DFT results

Task: estimate the r2SCAN+rVV10//rev-vdW-DF2 result for HCl* dissociation to Cl* + H* on Cl-precovered (11.4 nm⁻²) Al-terminated Al3Ti(110) (simulation cell of 1.4 nm² in the surface plane) (remark: the same calculation in rev-vdW-DF2 missed its lab check on clean surfaces' barriers; the layer has a lower arrangement that the search missed; the surface itself rearranges; counts from the reactant's rearranged layer; the top may be too high, as its layer is in a higher form than the reactant's; may include a further rebuilding of the surface).
Answer: ETS relative to the gas-phase reactant 0.32 eV and difference in gas-referenced transition-state energy between the covered and clean surfaces (covered − clean) 0.37 eV

Task: estimate the r2SCAN+rVV10//rev-vdW-DF2 result for HCOOH* → COOH* + H* on Rh(211) precovered with 5.6 Cl/nm² (simulation cell of 1.07 nm² in the surface plane) (remark: the same calculation in rev-vdW-DF2 missed its lab check on clean surfaces' barriers; the barrier may be too high, as the path starts above the reactants' lowest state; any barrier to entering the layer is left out; the slab's lower magnetic state isn't used).
Answer: ETS relative to the gas-phase reactant -0.19 eV